1. gallium monophosphide (GaP), interstitial Zn atom (Zn_{i}), charge state +2: DFT-PBEsol interatomic separation r(Zn-P) for the 4 P atoms closest to Zn 2.41 angstrom, Zn–P bond-stretching stiffness for each of the 4 P atoms closest to Zn 3.5 eV/Å², interatomic separation r(Zn-Ga) for the 6 Ga atoms closest to Zn 2.84 angstrom, Zn–Ga bond-stretching stiffness for each of the 6 Ga atoms closest to Zn 1.8 eV/Å²